Calculated properties

Q: What does PBEsol on HSE06 geometries give for interstitial vanadium (V, which isn't a vacancy) in diamond cubic Si in Fd-3m (charge 0, spin 5/2, about Td symmetry, nucleus: Si with 4 Si at 2.35 to 2.36 Å, 8.18 Å from the atom with the most spin, mean of 12 alike) (remark: the ground state is unsure)?
A: The Voronoi atomic spin population ρ is 0.010 electrons.

Q: What does PBEsol on HSE06 geometries give for a La-for-Hf substitution (LaHf) in m-hafnium oxide (charge +1, spin 1, about C1 symmetry, nucleus: Hf with 7 O at 2.00 to 2.31 Å, 2.11 Å from the atom with the most spin) (remark: a lower, rearranged state exists)?
A: The Voronoi atomic spin population ρ is -0.009 electrons.

Q: What does r2SCAN on HSE06 geometries give for interstitial Ti (Ti$_{i}$) in 4H-silicon carbide in P6$_{3}$mc (4H polytype, charge +3, spin 1/2, about Cs symmetry, nucleus: C with 4 Si at 1.91 to 2.13 Å and 1 Ti at 1.96 Å, 1.96 Å from the atom with the most spin) (remark: a mean over unlike nuclei or directions)?
A: The Voronoi atomic spin population ρ is 0.027 electrons.

Task: estimate the r2SCAN on HSE06 geometries result for the C–vacancy complex (CN–VN) in sinoite (disilicon dinitride oxide) (charge +3, spin 1/2, about C1 symmetry, nucleus: Si with 1 O at 1.61 Å and 3 N at 1.71 to 1.74 Å, 4.43 Å from the atom with the most spin).
Answer: Voronoi atomic spin population ρ 0.002 electrons

Q: What does r2SCAN on HSE06 geometries give for the O–O complex (O$_{N}$–O$_{i}$) in β-silicon nitride in P6$_{3}$/m (charge 0, spin 1/2, on the N site with 3 Si at a mean 1.73 Å, about Cs symmetry, nucleus: Si with 4 N at 1.71 to 1.77 Å, 2.92 Å from the atom with the most spin, mean of 2 alike)?
A: The Voronoi atomic spin population ρ is 0.001 electrons.

Q: What does PBEsol on HSE06 geometries give for an As-for-Al substitution (AsAl) in α-alumina (charge +1, spin 1/2, about C3 symmetry, nucleus: Al with 6 O at 1.85 to 1.97 Å, 3.54 Å from the atom with the most spin, mean of 3 alike) (remark: this charge is never the stable one)?
A: The Voronoi atomic spin population ρ is 0.002 electrons.

Task: estimate the HSE06 result for an Al-for-Si substitution (AlSi) in alpha-quartz silica (charge 0, spin 1/2, about C1 symmetry, nucleus: Si with 4 O at 1.60 to 1.62 Å, 3.56 Å from the atom with the most spin) (remark: HSE06, which gave the structure, may spread the hole too far).
Answer: Voronoi atomic spin population ρ 0.000 electrons and p-projected spin magnetization within the atom's PAW sphere -0.001 electrons

Task: estimate the DD-PBE0 on HSE06 geometries result for a missing Si atom (VSi) in zinc-blende SiGe (an ordered alloy, charge -3, spin 1/2, about C2v symmetry, nucleus: Si with 4 Ge at 2.40 to 2.44 Å, 4.47 Å from the atom with the most spin, mean of 4 alike).
Answer: Voronoi atomic spin population ρ 0.010 electrons